Calculated properties

## Ni2PtBi6 in P-31m
r²SCAN+rVV10 results
calculated band gap including spin-orbit coupling: 0.00 eV

## Cs2AgAuH6 in I4/mmm
r²SCAN results
electron band mass: 0.54 m_e